Crystal  Symmetry  Functional  Result
Ti2GeSi  P21/m  DFT-r2SCAN  first-neighbor distance r(Si–Si) 2.40 angstrom; first-neighbor distance r(Ge–Ge) 2.55 angstrom; shortest Ti–Ge distance 2.56 angstrom; shortest Ti–Si distance 2.56 angstrom
MgCuGa  Pnma, #62  DFT-r2SCAN  shortest Cu–Ga distance 2.46 angstrom; shortest Mg–Cu distance 2.72 angstrom
V2CuSn  P4/mmm, #123  DFT-r2SCAN  shortest Cu–Sn distance 2.70 angstrom; first-neighbor distance r(V–V) 2.70 angstrom
Ag2PoI4  I4/m, #87  r²SCAN+rVV10  shortest Ag–I distance 2.85 angstrom; shortest Po–I distance 3.05 angstrom
HfIrGa5  P4/mmm  DFT-r2SCAN  shortest Ir–Ga distance 2.52 angstrom; first-neighbor distance r(Ga–Ga) 2.74 angstrom; shortest Hf–Ga distance 2.86 angstrom
Li2Pd2Cd2InSn  P-4m2, #115  DFT-r2SCAN  shortest Pd–Cd distance 2.81 angstrom; shortest Pd–Sn distance 2.81 angstrom; shortest Li–Cd distance 2.82 angstrom; shortest Li–In distance 2.82 angstrom
NaPbScF6  P-31c  DFT-r2SCAN  shortest Sc–F distance 2.02 angstrom; shortest Na–F distance 2.27 angstrom; shortest Pb–F distance 2.48 angstrom
YNiCuGe2  I-4m2, #119  DFT-r2SCAN  shortest Cu–Ge distance 2.38 angstrom; shortest Ni–Ge distance 2.38 angstrom; shortest Y–Ge distance 3.11 angstrom
La5Ti4O15  P21/c  r²SCAN+U  shortest Ti–O distance 1.86 angstrom; shortest La–O distance 2.47 angstrom
LaCu2Ga3  P6/mmm, #191  DFT-r2SCAN  shortest Cu–Ga distance 2.57 angstrom; shortest La–Cu distance 3.12 angstrom
CrSi4P4  P1, #1  DFT-r2SCAN  shortest Si–P distance 2.22 angstrom; shortest Cr–P distance 2.39 angstrom
Sr13Pt2  P-1  DFT-r2SCAN  shortest Sr–Pt distance 2.98 angstrom; first-neighbor distance r(Sr–Sr) 4.19 angstrom
CsHfHTe2  P2_1/m, #11  r²SCAN+rVV10  shortest Hf–H distance 1.86 angstrom; shortest Cs–H distance 2.83 angstrom; shortest Hf–Te distance 2.84 angstrom
Ca3Ni2Sn7  Cmmm, #65  DFT-r2SCAN  shortest Ni–Sn distance 2.47 angstrom; shortest Ca–Sn distance 3.24 angstrom
Gd2NF3  Ibam, #72  DFT-r2SCAN  shortest Gd–F distance 2.22 angstrom; shortest Gd–N distance 2.25 angstrom
Sr3Au9Ga2  Immm, #71  DFT-r2SCAN  shortest Au–Ga distance 2.62 angstrom; first-neighbor distance r(Au–Au) 2.76 angstrom; shortest Sr–Au distance 3.24 angstrom
YZr4S8  R-3m, #166  DFT-r2SCAN  shortest Zr–S distance 2.56 angstrom; shortest Y–S distance 2.71 angstrom
Sr2Cu2PuS5  C2/m, #12  DFT-r2SCAN  shortest Cu–S distance 2.30 angstrom; shortest Pu–S distance 2.68 angstrom; shortest Sr–S distance 2.96 angstrom
Y2TiAu3Al4  P-4m2, #115  DFT-r2SCAN  shortest Au–Al distance 2.49 angstrom; shortest Ti–Al distance 2.64 angstrom; shortest Y–Al distance 3.18 angstrom
Sr2Cu3Si  Pmm2  DFT-r2SCAN  shortest Cu–Si distance 2.34 angstrom; first-neighbor distance r(Cu–Cu) 2.46 angstrom; shortest Sr–Cu distance 3.17 angstrom; shortest Sr–Si distance 3.21 angstrom
Sc8RhCu2  C2/m, #12  DFT-r2SCAN  shortest Sc–Cu distance 2.55 angstrom; shortest Sc–Rh distance 2.71 angstrom
Ca2CrTa2O8  P-1, #2  r²SCAN+U  shortest Ta–O distance 1.84 angstrom; shortest Cr–O distance 2.00 angstrom; shortest Ca–O distance 2.22 angstrom
CaHf4N5  R-3m, #166  DFT-r2SCAN  shortest Hf–N distance 2.20 angstrom; shortest Ca–N distance 2.46 angstrom
KBaPdF6  Cm, #8  DFT-r2SCAN  shortest Pd–F distance 1.96 angstrom; shortest Ba–F distance 2.68 angstrom; shortest K–F distance 2.76 angstrom
KIn3I8  C2/m  r²SCAN+rVV10  shortest In–I distance 2.72 angstrom; shortest K–I distance 3.57 angstrom
Rb3Sr2NpO6  C2/m, #12  r²SCAN+U  shortest Np–O distance 2.18 angstrom; shortest Sr–O distance 2.54 angstrom; shortest Rb–O distance 2.85 angstrom
ordered Zr0.25Ti0.75Fe  P4/mmm, #123  DFT-r2SCAN  shortest Ti–Fe distance 2.62 angstrom; shortest Zr–Fe distance 2.69 angstrom
RbKPuF6  P-31c, #163  r²SCAN+U  shortest Pu–F distance 2.16 angstrom; shortest K–F distance 2.66 angstrom; shortest Rb–F distance 2.83 angstrom
Ca8Pd2Bi  C2/m, #12  DFT-r2SCAN  shortest Ca–Pd distance 3.00 angstrom; shortest Ca–Bi distance 3.33 angstrom
NaPbB5O9  P21/c  DFT-r2SCAN  shortest B–O distance 1.33 angstrom; shortest Pb–O distance 2.22 angstrom; shortest Na–O distance 2.38 angstrom
Ba2AgZn4Si3  P-4m2, #115  DFT-r2SCAN  shortest Zn–Si distance 2.54 angstrom; shortest Ag–Zn distance 2.61 angstrom; shortest Ba–Si distance 3.39 angstrom
ordered Zr0.5Ti0.5Co  Cmcm, #63  DFT-r2SCAN  shortest Ti–Co distance 2.59 angstrom; shortest Zr–Co distance 2.65 angstrom